Calculated properties

Q: What does rev-vdW-DF2 give for the step from cyclo[CH(O)CH<sub>2</sub>CH<sub>2</sub>CHCHCH]* and O* (initial state) to cyclo[CCHCH(O)CH<sub>2</sub>CH<sub>2</sub>CH]* and OH* (final state) on the Ru(0001) facet?
A: The breaking C-H bond distance at the TS is 1.54 angstrom, the TS H···O distance (bond formation) is 1.25 angstrom, the ν<sub>imag</sub> of the transition state (magnitude, slab frozen) is 1531 cm⁻¹, the net adsorbate charge at the transition state from Bader analysis is -1.52 e and the ZPVE correction to the forward barrier height is -0.16 eV.

Q: What does rev-vdW-DF2 give for *CH<sub>3</sub>CH<sub>2</sub>C(O)CHCHCCH → *CH<sub>3</sub>CHC(O)CHCHCCH + *H over Mo(110)?
A: The breaking C-H bond distance at the TS is 1.47 angstrom, the ν<sub>imag</sub> of the transition state (magnitude, slab frozen) is 793 cm⁻¹, the net adsorbate charge at the transition state from Bader analysis is -2.20 e and the ZPVE correction to the forward barrier height is -0.12 eV.

Q: What does rev-vdW-DF2 give for the reaction Ir(MeCp)(cod)* → Ir(cyclo[CCH2CH2CHCHCH2CH2CH])(MeCp)* + H* on Ir(111) precovered with 5.6 NH per nm² (1.61 nm² cell, cod: 1,5-cyclooctadiene) (remark: the layer has a lower arrangement that the search missed; the search may have missed a lower arrangement of the layer)?
A: The breaking C-H bond distance at the TS is 1.72 angstrom, the ν<sub>imag</sub> of the transition state (magnitude, slab frozen) is 704 cm⁻¹, the net adsorbate charge at the transition state from Bader analysis is -0.03 e and the ZPVE correction to the forward barrier height is -0.21 eV.